Simulation summary

crystal	case	theory	remark	result
O_i in a-In-Ga-Zn-O (In:Ga:Zn = 5:1:6)	at a site where it rests at charge 0 as a peroxide ion, with O bonded to Zn at 2.15 Å, In at 2.26 Å, Zn at 2.45 Å, and O bonded to Zn at 2.01 Å, In at 2.23 Å, Ga at 2.32 Å	r2SCAN	a learned potential made the glass; not checked against measurements, and a related check on crystals missed; the RPA puts such levels lower in energy; one site in one model	trap depth E_c − E_t (0/2-) 0.30 eV
clean, 2×1-reconstructed (001) face of silicon	band of the symmetric Si-Cl stretch of Cl bonded to Si (one mode per cell) at the reacting site after the step SiH2Cl2(g) → SiHCl2* + H* (at the two atoms of one dimer (bare Si and bare Ge)), 2.4 nm² supercell	rev-vdW-DF2	the product may have lower forms	harmonic vibrational frequency 497 cm⁻¹
hydroxylated α-Al2O3(0001), with 15.3 bridging OH per nm²	N atom (in C9H24HfN3; bonded to 2 C and Hf; one of 3 alike) of the adsorbed product of the step O-H* + Hf(NEtMe)4 → O-Hf(NEtMe)3* + HNEtMe, coverage 0.73 per nm²	r2SCAN ΔSCF on r2SCAN+rVV10 geometries	its lab check passed, but had no case like this; the product may have lower forms	N 1s core-level binding energy (CLBE, from the surface's pre-adsorption vacuum level, aligned to one measured peak) 401.23 eV
C at the coincidence interface of Ru(0001) with N-terminated TiN(111)	one solute atom per 1.01 nm², matched at 16:13 surface cells, rotated by 13.9°, TiN strained by 0.3% and 0.3%	r2SCAN	not checked against measurements; an idealized interface, with no sites tried inside the TiN	solute binding energy at the most stable site relative to an interstitial site in bulk Ru, negative if bound -0.33 eV
monoclinic HfO2(010) between TiN(001) electrodes	O atom (bonded to 1 Ti at 2.02 Å and 2 Hf at 2.02 to 2.09 Å; 2.7 Å from the defect's centre; 2.0 Å into the monoclinic HfO2(010) from the electrode's outer plane) at C on O's site (2.2 Å into the monoclinic HfO2(010) from the electrode's outer plane) in a stack	r2SCAN ΔSCF	atoms' shifts narrowly missed their lab check; one small model of the interface; the stack has a lower, rebuilt form; includes a wider rearrangement of the stack; the oxide's binding energies are probably too high	O 1s CEBE (zero at E_F, scale calibrated to one measured line) 530.38 eV
reaction Ir(cod)(Cp)* → Ir(cyclo[CCH2CH2CHCHCH2CH2CH])(Cp)* + H* on Ir(111)	cod: 1,5-cyclooctadiene	RPBE//rev-vdW-DF2	the reactant is unbound in this method, so this means little	activation energy (E_a) relative to the adsorbed reactant state 1.46 eV
amorphous In-Zn oxide (In:Zn = 5:1)	In atom (neighbours O at 1.97, 2.00, 2.03 and 2.22 Å; nearest metal In at 3.00 Å; 2.42 Å from the defect) at an O vacancy (charge +2; the missing O was bonded to 1 In and 2 Zn; nearest metals In at 2.4 Å, Zn at 2.4 Å, Zn at 2.7 Å, In at 3.6 Å and In at 3.7 Å)	r2SCAN ΔSCF	not checked against measurements; a learned potential made the glass; without the cell's charged background, about 0.2 eV higher per unit of positive charge	In 3d XPS binding energy shift vs. the mean over In atoms in the defect-free film 0.54 eV
O at the Σ5 (210)[001] symmetric tilt grain boundary in fcc Rh	one solute atom per 0.81 nm²	PBEsol	only its sign in r2SCAN was checked against measurements	change in ideal work of separation per segregant atom, Rice-Wang thermodynamic model, segregant at its most favourable site on either fracture surface (negative if embrittling) -2.10 eV
gaseous aluminium monochloride (AlCl)	Al atom (bonded to Cl), molecule in vacuo	HSE06 ΔSCF on r2SCAN+rVV10 geometries	its lab check passed, but lacked some of these elements; its calibration, in a metal, may not carry over	E_B(Al 2p3/2) (E_vac = 0, calibrated to one experimental line) 81.97 eV
the reaction CH2CC* + O* → CHCC* + OH* on Co(0001)	-	harmonic transition-state theory on r2SCAN+rVV10//rev-vdW-DF2	the same calculation in rev-vdW-DF2 missed its lab check on barriers	log10(k_f/s⁻¹) at 200 °C, per site at unit coverages 1.7; log10(k_f/s⁻¹) at 300 °C, per site at unit coverages 3.7; log10(k_f/s⁻¹) at 400 °C, per site at unit coverages 5.0; log₁₀(k_−1/s⁻¹), reverse step, per site with θ = 1 for each reacting adsorbate, T = 300 °C 5.1
gaseous P(tBu)	name: (tert-butyl)phosphorus	binary-encounter-Bethe (BEB) theory on Hartree-Fock orbitals with an ωB97M-V threshold	not checked against measurements	total EI cross section (10 eV) 0.397 Å²; total EI cross section (12 eV) 1.10 Å²; total EI cross section (15 eV) 2.45 Å²; total EI cross section (20 eV) 5.67 Å²; total EI cross section (30 eV) 10.3 Å²; total EI cross section (50 eV) 13.8 Å²
the reaction CHNH2* → CHNH* + H* on Co/Si-terminated CoSi(100)	-	optB88-vdW//rev-vdW-DF2	not checked against measurements	ΔE_rxn (species adsorbed separately) 0.19 eV
amorphous In-Ga-Zn oxide (In:Ga:Zn = 3:1:2)	O atom (of a hydroxyl; neighbours Zn at 2.02 Å (which has 4 O), In at 2.13 Å (5 O), In at 2.38 Å (5 O); H at 0.970 Å; 0.97 Å from the defect) at interstitial H (charge +1; as a hydroxyl; nearest metals Zn at 2.5 Å, In at 2.5 Å, Zn at 2.7 Å, In at 2.8 Å and Ga at 3.5 Å)	r2SCAN	not checked against measurements; a learned potential made the glass; includes a lasting rearrangement of the glass; without the cell's charged background, about 0.2 eV higher per unit of positive charge; with the core hole its sign may differ	initial-state ΔBE(O 1s) vs. the O mean in the defect-free film 1.31 eV; ΔE_B(O 1s, initial state) with respect to the same site in the defect-free cell 1.27 eV
Ru/o-Hf0.5Zr0.5O2/Ru stack in short circuit ((111)-oriented Pca2_1 film, (0001)-oriented metal)	6 cation planes thick, ordered alloy, hcp Ru strained to fit the film, abrupt single-domain model, polarization counted from cubic fluorite, with Ta in place of all the outermost cations and 1/2 O added for each outermost cation at its top interface, polarized away from the top interface	TASK on r2SCAN+rVV10 geometries	not checked against measurements	out-of-plane electric field E_film (negative if opposed to the polarization P) 6.5 MV/cm
water-induced Ti–O bond scission in aqueous TiF3-OTi(OH)3 (a molecular model of TiO2)	model with 3 extra explicit waters, bond hydrolysis in pure water	ωB97M-V/SMD//B3LYP-D4	this method missed its lab check; the metal has fewer neighbors than in many solids, so may react far more easily than its film; the metal may hold too few waters; ωB97M-V's barriers on metals are below measured ones; forms with a further bridge, which can be much lower, were left out	overall free-energy barrier ΔG‡ (25 °C, largest climb from the reactants or any earlier minimum) 58.0 kJ/mol; log10 of the Eyring rate constant per bond (s⁻¹) in pure water at 25 °C 2.6
pseudomorphic Fe on Au(110)	-	rev-vdW-DF2	the same calculation in r2SCAN+rVV10 missed its lab check on wetting; two layers have merged into one denser, buckled layer	incremental formation energy per atom of layer 3 vs. unstrained bulk metal -0.22 eV